Simulation summary

When Mn6RuPtN2 in P4/mmm (-0.75% biaxial strain in the (001) plane) is calculated with GGA-PBEsol (remark: doubtful), the lattice constant a is 3.754 angstrom, the c is 7.691 angstrom, the density ρ is 10.02 g cm⁻³, the nearest-neighbor distance averaged over all atoms is 2.038 angstrom, the distance from manganese to the closest atom in its first coordination shell is 1.884 angstrom and the d_max from Mn to its first coordination shell is 1.926 angstrom. When Ta2NbN3 in Cm (-1% biaxial strain in the (001) plane) is calculated with GGA-PBEsol, the lattice constant a is 7.581 angstrom, the cell length b is 2.899 angstrom, the c is 5.858 angstrom, the density ρ is 13.09 g cm⁻³, the nearest-neighbor distance averaged over all atoms is 2.194 angstrom and the distance from tantalum to the closest atom in its first coordination shell is 2.191 angstrom. We ran r²SCAN on SnPbZrNbO6 in Imm2 (+3% uniaxial strain along [100]) and found that its lattice constant a is 5.964 angstrom, its cell length b is 5.714 angstrom, its c is 8.346 angstrom, its density ρ is 7.076 g cm⁻³, its nearest-neighbor distance averaged over all atoms is 2.081 angstrom and its distance from tin to the closest atom in its first coordination shell is 2.383 angstrom. Measurements on unstrained Pd2Si (Fe2P type (C22), P-62m) find a = 6.496 Å (Pd-rich limit). Measurements on unstrained Pd2Si (Fe2P type, P-62m) find a density of 9.589 g/cm³ (X-ray density). We ran r²SCAN on Fe2P-type palladium silicide (-1.2% uniaxial strain along [1-100]) and found that its lattice constant a is 6.424 angstrom, its c is 3.531 angstrom, its density ρ is 9.430 g cm⁻³, its nearest-neighbor distance averaged over all atoms is 2.453 angstrom, its distance from palladium to the closest atom in its first coordination shell is 2.399 angstrom and its d_max from Pd to its first coordination shell is 2.859 angstrom. In experiments on PtTe2 (CdI2 type (C6), P-3m1) at ambient pressure, a = 4.01, c = 5.2 Å. In experiments on PtTe2 (CdI2 type, P-3m1) at ambient pressure, the density is 9.8 g/cm³ (single crystal, slightly Pt-deficient, trace S, hydrostatic weighing). We ran PBE+D3(BJ) on PtTe2 (platinum ditelluride) in P-3m1 (at 4.5 GPa) and found that its lattice constant a is 4.011 angstrom, its c is 4.914 angstrom, its density ρ is 10.92 g cm⁻³, its nearest-neighbor distance averaged over all atoms is 2.680 angstrom, its distance from tellurium to the closest atom in its first coordination shell is 2.680 angstrom and its d_max from Te to its first coordination shell is 2.680 angstrom. When Ge4S2SeTe in Pm (+3% biaxial strain in the (001) plane) is calculated with rev-vdW-DF2, the lattice constant a is 4.594 angstrom, the cell length b is 3.990 angstrom, the c is 10.72 angstrom, the density ρ is 4.744 g cm⁻³, the nearest-neighbor distance averaged over all atoms is 2.516 angstrom and the distance from sulfur to the closest atom in its first coordination shell is 2.417 angstrom. Measurements on TiC (Fm-3m) at ambient pressure find a density of 4.91 g/cm³ (293 K). Measurements on TiC (NaCl type, Fm-3m) at ambient pressure find a = 4.327 Å (298 K). We ran r²SCAN on rock-salt titanium carbide in Fm-3m (at 10 GPa) and found that its lattice constant a is 4.282 angstrom, its density ρ is 5.067 g cm⁻³, its nearest-neighbor distance averaged over all atoms is 2.141 angstrom, its distance from titanium to the closest atom in its first coordination shell is 2.141 angstrom, its d_max from Ti to its first coordination shell is 2.141 angstrom and its relative volume change is -3.510 %. When PtNiGeSi in Pm is calculated with GGA-PBE, the lattice constant a is 5.471 angstrom, the cell length b is 3.554 angstrom, the c is 5.992 angstrom, the density ρ is 10.11 g cm⁻³, the nearest-neighbor distance averaged over all atoms is 2.383 angstrom and the lattice angle β of the conventional cell is 90.24 deg. We ran GGA-PBEsol on ordered Hf0.5Zr0.5O2 in P2_1/c (+1.5% biaxial strain in the (001) plane) and found that its lattice constant a is 5.903 angstrom, its cell length b is 4.911 angstrom, its c is 5.764 angstrom, its density ρ is 7.209 g cm⁻³, its nearest-neighbor distance averaged over all atoms is 2.089 angstrom and its distance from zirconium to the closest atom in its first coordination shell is 2.094 angstrom. We ran GGA-PBE on ordered W0.5Mo0.5 in Cmme (+1% biaxial strain in the (010) plane) and found that its lattice constant a is 3.200 angstrom, its cell length b is 4.450 angstrom, its c is 9.070 angstrom, its density ρ is 14.39 g cm⁻³, its nearest-neighbor distance averaged over all atoms is 2.741 angstrom and its distance from molybdenum to the closest atom in its first coordination shell is 2.741 angstrom. We ran GGA-PBE on CaLa4CdSe8 in I-4 and found that its lattice constant a is 8.974 angstrom, its c is 9.256 angstrom, its density ρ is 5.970 g cm⁻³ and its nearest-neighbor distance averaged over all atoms is 2.946 angstrom. When CsLuScCAs in P4mm is calculated with GGA-PBEsol, the lattice constant a is 4.505 angstrom, the c is 14.89 angstrom, the density ρ is 4.834 g cm⁻³ and the nearest-neighbor distance averaged over all atoms is 2.608 angstrom. We ran r²SCAN on HfZr2TiO8 in I-42m and found that its lattice constant a is 5.031 angstrom, its c is 10.40 angstrom, its density ρ is 6.769 g cm⁻³, its nearest-neighbor distance averaged over all atoms is 1.983 angstrom, its distance from zirconium to the closest atom in its first coordination shell is 2.055 angstrom and its d_max from Zr to its first coordination shell is 2.055 angstrom. When WMoSe3Te in P3m1 (+0.8% biaxial strain in the (0001) plane) is calculated with rev-vdW-DF2, the lattice constant a is 3.388 angstrom, the c is 13.24 angstrom, the density ρ is 8.127 g cm⁻³, the nearest-neighbor distance averaged over all atoms is 2.584 angstrom, the distance from tungsten to the closest atom in its first coordination shell is 2.555 angstrom and the d_max from W to its first coordination shell is 2.723 angstrom. We ran GGA-PBEsol on Ga5AlAs6 in Cm and found that its lattice constant a is 20.89 angstrom, its cell length b is 4.028 angstrom, its c is 6.963 angstrom, its density ρ is 4.960 g cm⁻³, its nearest-neighbor distance averaged over all atoms is 2.462 angstrom and its lattice angle β of the conventional cell is 109.4 deg. We ran r²SCAN on Hf6NbC4N3 in R3m and found that its lattice constant a is 3.246 angstrom, its c is 55.26 angstrom, its density ρ is 12.39 g cm⁻³ and its nearest-neighbor distance averaged over all atoms is 2.263 angstrom.